Calculated properties

1. (001) δ-SrSiO3 surface, 2 O termination above O: DFT-r2SCAN energy separation of unfilled surface states below the conduction-band bottom 0.15 eV, isotropic part of the surface stress tensor (positive for tension) 0.0 N/m
2. Cu2SiSe3 [Cc], (010) surface, ending in CuSiSe2 over CuSe: DFT-r2SCAN energy separation of unfilled surface states below the conduction-band bottom 0.22 eV, isotropic part of the surface stress tensor (positive for tension) 1.1 N/m
3. Sr2Ca2P2O [I4/mmm], (103) surface, ending in half a plane of Sr2Ca over P: DFT-r2SCAN energy separation of unfilled surface states below the conduction-band bottom 0.88 eV, isotropic part of the surface stress tensor (positive for tension) 0.1 N/m
4. (01-15) rhombohedral Al4C3 surface, Al termination above Al and C: DFT-r2SCAN energy separation of unfilled surface states below the conduction-band bottom 1.22 eV, isotropic part of the surface stress tensor (positive for tension) -1.5 N/m
5. (10-1) CuRuF6 surface [No. 2], half a layer of F termination above 2 F and CuRu: DFT-r2SCAN energy separation of unfilled surface states below the conduction-band bottom 0.10 eV, isotropic part of the surface stress tensor (positive for tension) 1.6 N/m
6. (20-1) ZnNbO3F surface [No. 12], F termination above Zn and 2 O: DFT-r2SCAN energy separation of unfilled surface states below the conduction-band bottom 0.11 eV, isotropic part of the surface stress tensor (positive for tension) 1.2 N/m
7. AgSc(SO4)2 [C2/m], (001) surface, ending in half a plane of Ag over O: DFT-r2SCAN energy separation of unfilled surface states below the conduction-band bottom 0.31 eV, isotropic part of the surface stress tensor (positive for tension) -0.1 N/m
8. (001) SbOCl surface [No. 14], SbO termination above Cl: DFT-r2SCAN energy separation of unfilled surface states below the conduction-band bottom 0.16 eV, isotropic part of the surface stress tensor (positive for tension) -0.1 N/m
9. (10-1) BiAs3S6 surface [No. 11], As termination above S: r2SCAN+rVV10 energy separation of unfilled surface states below the conduction-band bottom 0.18 eV, isotropic part of the surface stress tensor (positive for tension) 0.4 N/m
10. AgPtGaO4 [Imma], (110) surface, ending in half a plane of Ag over 2 O: DFT-r2SCAN energy separation of unfilled surface states below the conduction-band bottom 0.47 eV, isotropic part of the surface stress tensor (positive for tension) 0.9 N/m
11. (101) ordered Hf0.5Ti0.5O2 surface [No. 88], O termination above Hf: DFT-r2SCAN energy separation of unfilled surface states below the conduction-band bottom 0.27 eV, isotropic part of the surface stress tensor (positive for tension) 2.5 N/m
12. (101) CuMoO4-III surface, O termination above O: DFT-r2SCAN energy separation of unfilled surface states below the conduction-band bottom 0.22 eV, isotropic part of the surface stress tensor (positive for tension) 0.4 N/m